DFT results

Calculations on HfZrO4 (P21/m) with DFT (LDA) yield a formation energy from the elements of -3.93 eV atom⁻¹.